First-principles data

ordered GeS0.5Te0.5(0 1 0) (P21/m) (8.0 Å thick) was studied in DFT (PBEsol), where its CBM depth below vacuum equals 4.26 eV. Within TASK, a neutral Sn vacancy (2-fold site) in CaFeSn3 (I4mm) (25-atom cell) is found to have a mean density of states in a window of roughly ±0.4 eV centred on EF of 0.520 states/eV per atom, a near-EF spin polarization of -41.52 %, a net magnetic moment of the simulation cell (spin only) of 12.85 μB and a maximum site-projected spin moment of 3.063 μB. antifluorite lithia(1 1 0) (11.3 Å thick) was studied in r2SCAN meta-GGA, where its theoretical Eg equals 3.97 eV. When bulk Li2O (Fm-3m) is measured, the band gap is 8.0 eV (single crystal). Within PBEsol+D3(BJ), a slab model of the (010) surface of La6Ag5Al (~8 Å thick ({110} of the parent cubic lattice), outermost Ag replaced by Mg) is found to have an E_vac − EF of 3.45 eV. Sr2AsI(11-20) (R-3m) (18.2 Å thick) was studied in DFT (PBEsol), where its ionization potential (IP) equals 3.53 eV. Within r2SCAN meta-GGA, Sc3PtZn3Si2(10-10) (P-62m) (22.5 Å thick) is found to have an E_vac − EF of 3.34 eV. Within HSE06+D3(BJ), ordered Al2Se1.5S1.5 (Cm) is found to have a hole conductivity effective mass (directional harmonic mean) of 0.704 m_e, a modulus of rigidity (Hill average) of 26.10 GPa, a Young's modulus E in the Hill approximation of 66.37 GPa, a maximum zone-centre vibrational frequency of the computational cell of 506.9 cm⁻¹, an excess enthalpy over a mechanical mixture of Cmc21 Al2S3 and Cmc21 Al2Se3 of 13.62 meV per atom and a ν_VRH of 0.271. Within LAK, a neutral native Al interstitial (Al_i) in ordered AlP0.125As0.625Sb0.25 (Pm) (48 atoms per supercell, pure elements as reference) (remark: doubtful: it includes the strain energy of another functional's geometry) is found to have an E_form of 3.84 eV. RbBeF3(0 0 1) (P212121) (12.5 Å thick) was studied in HSEsol, where its theoretical lowest direct bandgap equals 8.399 eV. CsKLi2TiSe4 (P2) was studied in HSE06 hybrid DFT, where its onset energy of strong light absorption (abs. coeff. 10/μm) equals 3.534 eV, its power reflection coefficient at 589 nm equals 13.74 %, its optical constant n at 589 nm equals 2.178, its optical constant k at λ = 589 nm equals 0.000, its optical constant n at 193 nm equals 2.216 and its optical constant k at λ = 193 nm equals 1.278. NbW8(1 0 0) (I4/mmm) (19.0 Å thick) was studied in HSE06 hybrid DFT, where its mean density of states in a window of roughly ±0.2 eV centred on EF equals 0.476 states/eV per atom. Within DFT (PBEsol), the (001) surface of CuBiO3 (P21/c) (16.7 Å film) is found to have an ionization potential (IP) of 5.35 eV. A P atom occupying a N lattice site (P_N) (4-fold site) in SrHf2N3 (C2/m) (1 out of 15) was studied in r²SCAN+SOC (remark: doubtful: it includes the strain energy of another functional's geometry), where its energy of substitution equals 2.72 eV. A slab model of the (001) surface of TiCoGa2 (ca. 9 Å thick, in the ordered crystal's own setting, outermost Ga sites occupied by Al) was studied in DFT (PBEsol), where its E_vac − EF equals 4.04 eV. The neutral Xe interstitial (Xe_i) in VS2N3Br2 (P-1) (simulation box of 32 atoms) was studied in r²SCAN+D3(BJ), where its maximum host-atom displacement equals 0.803 Å. A Cu atom occupying a Mn lattice site (Cu_Mn) (4-fold site) in Mn5NiS8 (I-4m2) (1 out of 10) was studied in MACE-MPA-0 (machine-learned potential), where its energy of substitution equals 0.01 eV.